Calculated properties

With PBEsol ΔSCF on r2SCAN geometries, we obtain for the Mg–Hf complex (Mg(Zr)–Hf(Zr)) in monoclinic O₂Zr (charge 0, atom: Mg with 7 O at 2.03 to 2.35 Å, part of the defect) (remark: such values missed their lab check, which had only other elements; the frozen core may make Mg's shifts 10 to 20% too large) a core-level Mg 2p binding-energy shift (relative to Mg on Zr's site at charge -2) of 0.42 eV.